Calculated properties

Co2SiO4 [I-42d, #122], element: Co by PBEsol+U+V (U and V by linear response) -> largest moment of an atom by PBEsol+U+V 2.53 μB
MnFeO2(OH)2 [Cc, #9], element: Mn by PBEsol+U+V (U and V by linear response) -> largest moment of an atom by PBEsol+U+V 3.86 μB
CoSO4 [I-4, #82] by PBEsol+U+V (U and V by linear response) -> largest moment of an atom by PBEsol+U+V 2.54 μB
CoCrF6 [P-1], element: Co by PBEsol+U+V (U and V by linear response) -> largest moment of an atom by PBEsol+U+V 3.10 μB
Rb2MgFeF6 [I4/mmm], element: Fe by PBEsol+U+V (U and V by linear response) -> largest moment of an atom by PBEsol+U+V 3.40 μB
Rb3CrO(CO3)2 [Cmmm, #65], element: Cr by PBEsol+U+V (U and V by linear response) -> largest moment of an atom by PBEsol+U+V 2.29 μB
Mn3OsO6 [P1], element: Os by PBEsol+U+V (U and V by linear response) -> largest moment of an atom by PBEsol+U+V 4.06 μB
MnH2P2O5 [C2] by PBEsol+U+V (U and V by linear response) -> largest moment of an atom by PBEsol+U+V 4.08 μB
LiMnO2 [Pmmn, #59], element: Mn by PBEsol+U+V (U and V by linear response) -> largest moment of an atom by PBEsol+U+V 3.30 μB
CoMnSe2 [P-3m1, #164], element: Co by PBEsol+U+V (U and V by linear response) -> largest moment of an atom by PBEsol+U+V 4.44 μB
Fe3O4 [Imma, #74], element: Fe by PBEsol+U+V (U and V by linear response) -> largest moment of an atom by PBEsol+U+V 3.92 μB
K3NaFeCl6 [P21/m, #11], element: Fe by PBEsol+U+V (U and V by linear response) -> largest moment of an atom by PBEsol+U+V 3.56 μB
CsMnCl4 [R-3], element: Mn by PBEsol+U+V (U and V by linear response) -> largest moment of an atom by PBEsol+U+V 3.92 μB
VO [Pbcm, #57], element: V by PBEsol+U+V (U and V by linear response) -> largest moment of an atom by PBEsol+U+V 2.20 μB
α-NaFeO2 [R-3m], element: Fe by PBEsol+U+V (U and V by linear response) -> largest moment of an atom by PBEsol+U+V 3.97 μB
LiCoF4 [Pnc2], element: Co by PBEsol+U+V (U and V by linear response) -> largest moment of an atom by PBEsol+U+V 2.99 μB
Nb2O3I4 [P21/m, #11], element: Nb by PBEsol+U+V (U and V by linear response) -> largest moment of an atom by PBEsol+U+V 0.00 μB
W2MoO6 [P42/mnm, #136], element: W by PBEsol+U+V (U and V by linear response) -> largest moment of an atom by PBEsol+U+V 1.72 μB
Na2WTcO6 [P21/c, #14], element: Tc by PBEsol+U+V (U and V by linear response) -> largest moment of an atom by PBEsol+U+V 1.60 μB
CaReO3 [Pnma, #62], element: Re by PBEsol+U+V (U and V by linear response) -> largest moment of an atom by PBEsol+U+V 1.34 μB
orthorhombic SrCuO2, element: Cu by PBEsol+U+V (U and V by linear response) -> largest moment of an atom by PBEsol+U+V 0.62 μB
rhombohedral LaFeO3, element: Fe by PBEsol+U+V (U and V by linear response) -> largest moment of an atom by PBEsol+U+V 3.87 μB
FeCrO3 [R-3, #148], element: Fe by PBEsol+U+V (U and V by linear response) -> largest moment of an atom by PBEsol+U+V 3.84 μB
Li4AgFeCl8 [C2/m, #12], element: Fe by PBEsol+U+V (U and V by linear response) -> largest moment of an atom by PBEsol+U+V 3.96 μB